La2PSb in P4/mmm, on the lattice of La2AsSb by TM => DOS near EF (about ±0.2 eV) 0.097 states/eV per atom